{"compound": "Zn3AlAs3", "space_group": "No. 156", "method": "r²SCAN+rVV10", "theoretical density [g/cm3]": 5.13, "signed distance to the hull of all other phases (positive above) [meV atom⁻¹]": 33, "cohesive energy per atom [eV per atom]": 2.85}
{"compound": "Cs4Pt(N3)2", "space_group": "No. 122", "system": "(001) face", "method": "r²SCAN+rVV10", "remark": "may be polar", "γ_surf [J/m²]": 0.34}
{"compound": "Mn5AgAs2", "space_group": "Pmmn", "method": "r²SCAN+rVV10", "DOS at E_F [per eV per atom]": 0.46}
{"compound": "SrMo2O6", "space_group": "P4/m", "method": "r²SCAN", "magnetic moment [μB per atom]": 0.00}